Calculated properties

LAK on r2SCAN geometries gives an O atom (bonded to 2 In and 2 Ga; 3.83 Å from the defect) at an O vacancy (charge 0; the missing O was bonded to 1 In and 2 Ga; nearest metals Ga at 2.0 Å, In at 2.0 Å, Ga at 2.7 Å, Ga at 3.2 Å and In at 3.5 Å) in amorphous oxide of In and Ga in the atomic ratio 3:1 (remark: such values missed their lab check; a learned potential made the glass) a ¹⁷O quadrupole coupling constant (C_Q) of -1.93 MHz. HSE06 on r2SCAN geometries predicts that an O atom (neighbours Ga at 1.83 Å (which has 4 O), Ga at 1.84 Å (4 O), In at 2.25 Å (6 O); 2.84 Å from the defect) at interstitial H (charge -1; as H on metal; nearest metals In at 1.7 Å, Zn at 2.5 Å, Ga at 2.7 Å, Ga at 2.7 Å and Ga at 3.6 Å) in amorphous InGaZnO4 (cooled at 3 K/ps) (remark: such values missed their lab check; a learned potential made the glass; usually not the lowest form at this charge; includes a lasting rearrangement of the glass) has a ¹⁷O quadrupole coupling constant (C_Q) of 5.26 MHz and an electric-field-gradient (EFG) asymmetry η of 0.50. HSE06 on r2SCAN geometries gives an O atom (bonded to 4 In at 2.10 to 2.37 Å) in non-crystalline In–Ga–Zn oxide with [In]:[Ga]:[Zn] = 10:1:1 (pristine, quenched model 1) (remark: such values missed their lab check; a learned potential made the glass) a ¹⁷O quadrupole coupling constant (C_Q) of 1.43 MHz. DFT-r2SCAN predicts that an O atom (bonded to 3 In and 1 Ga; 3.19 Å from the defect) at an O vacancy (charge 0; the missing O was bonded to 2 In and 1 Ga; nearest metals Ga at 1.4 Å, In at 1.8 Å, In at 2.3 Å, Zn at 2.7 Å and Zn at 3.4 Å) in amorphous In-Ga-Zn oxide (In:Ga:Zn = 4:2:3) (remark: such values missed their lab check; a learned potential made the glass) has a ¹⁷O quadrupole coupling constant (C_Q) of -2.69 MHz and an electric-field-gradient (EFG) asymmetry η of 0.29. DFT-r2SCAN gives an O atom (bonded to 2 In and 2 Zn; 3.17 Å from the defect) at an O vacancy (charge 0; the missing O was bonded to 1 In, 1 Ga and 1 Zn; nearest metals Ga at 1.4 Å, In at 1.8 Å, Zn at 2.4 Å, Zn at 3.2 Å and Zn at 3.3 Å) in non-crystalline In–Ga–Zn oxide with [In]:[Ga]:[Zn] = 1:1:2 (remark: such values missed their lab check; a learned potential made the glass) a ¹⁷O quadrupole coupling constant (C_Q) of 2.30 MHz and an electric-field-gradient (EFG) asymmetry η of 0.44. DFT-r2SCAN gives an O atom (bonded to 3 In; 2.62 Å from the defect) at interstitial H (charge -1; as H on metal; nearest metals In at 1.9 Å, In at 2.1 Å, In at 2.9 Å, In at 3.2 Å and In at 3.7 Å) in amorphous In-Ga-Zn oxide (In:Ga:Zn = 3:1:1) (remark: such values missed their lab check; a learned potential made the glass; usually not the lowest form at this charge; includes a lasting rearrangement of the glass; the sign means little, as η is near 1) a ¹⁷O quadrupole coupling constant (C_Q) of -4.22 MHz and an electric-field-gradient (EFG) asymmetry η of 0.97. HSE06 on r2SCAN geometries gives an O atom (bonded to 1 In, 1 Ga and 2 Zn; 3.09 Å from the defect) at an O vacancy (charge +2; the missing O was bonded to 1 In and 2 Zn; nearest metals In at 2.3 Å, Zn at 2.6 Å, Zn at 2.9 Å, Zn at 2.9 Å and Zn at 3.1 Å) in non-crystalline In–Ga–Zn oxide with [In]:[Ga]:[Zn] = 1:3:6 (remark: such values missed their lab check; a learned potential made the glass) a ¹⁷O quadrupole coupling constant (C_Q) of -3.25 MHz. DFT-r2SCAN gives an O atom (bonded to 1 In and 2 Ga at 1.84 to 2.13 Å) in non-crystalline In–Ga–Zn oxide with [In]:[Ga]:[Zn] = 1:2:1 (pristine, quenched model 2) (remark: such values missed their lab check; a learned potential made the glass) a ¹⁷O quadrupole coupling constant (C_Q) of 4.36 MHz and an electric-field-gradient (EFG) asymmetry η of 0.29. LAK on r2SCAN geometries predicts that an O atom (bonded to 1 In and 2 Ga; to 3 Ga without the defect; 3.03 Å from the defect) at interstitial H (charge +1; as a hydroxyl; nearest metals Ga at 2.4 Å, In at 2.7 Å, In at 2.8 Å, Ga at 3.1 Å and Ga at 3.3 Å) in amorphous oxide of In and Ga in the atomic ratio 1:1 (remark: such values missed their lab check; a learned potential made the glass) has a ¹⁷O quadrupole coupling constant (C_Q) of 3.11 MHz. r2SCAN with semicore states gives an O atom (bonded to 1 In and 3 Zn at 2.01 to 2.30 Å) in amorphous oxide of In and Zn in the atomic ratio 1:1 (pristine, quenched model 2) (remark: such values missed their lab check; a learned potential made the glass) a ¹⁷O quadrupole coupling constant (C_Q) of 3.11 MHz. DFT-r2SCAN gives an O atom (bonded to 4 In; 2.78 Å from the defect) at an O vacancy (charge +2; the missing O was bonded to 4 In; nearest metals In at 2.2 Å, In at 2.5 Å, In at 2.9 Å, In at 3.0 Å and In at 3.6 Å) in am-In2O3 (remark: such values missed their lab check; a learned potential made the glass; the sign means little, as η is near 1) a ¹⁷O quadrupole coupling constant (C_Q) of 2.62 MHz and an electric-field-gradient (EFG) asymmetry η of 0.95. LAK on r2SCAN geometries predicts that an O atom (bonded to 2 In and 2 Zn; 3.34 Å from the defect) at interstitial H (charge -1; as a hydroxyl; nearest metals In at 2.5 Å, In at 2.7 Å, Zn at 2.8 Å, Zn at 2.8 Å and In at 2.9 Å) in amorphous In-Ga-Zn oxide (In:Ga:Zn = 2:1:1) (remark: such values missed their lab check; a learned potential made the glass; the structure isn't a minimum in HSE06; metals trap two of the electrons, and in HSE06 such forms are almost never as stable as charge +1; includes a lasting rearrangement of the glass) has a ¹⁷O quadrupole coupling constant (C_Q) of 2.87 MHz. DFT-r2SCAN predicts that an O atom (bonded to 4 In at 2.09 to 2.36 Å) in amorphous oxide of In and Zn in the atomic ratio 5:1 (pristine, quenched model 1) (remark: such values missed their lab check; a learned potential made the glass) has a ¹⁷O quadrupole coupling constant (C_Q) of 2.20 MHz and an electric-field-gradient (EFG) asymmetry η of 0.79. LAK on r2SCAN geometries gives an O atom (bonded to 1 In, 1 Ga and 1 Zn at 1.84 to 2.14 Å) in non-crystalline In–Ga–Zn oxide with [In]:[Ga]:[Zn] = 2:1:3 (pristine, quenched model 1) (remark: such values missed their lab check; a learned potential made the glass) a ¹⁷O quadrupole coupling constant (C_Q) of 4.34 MHz.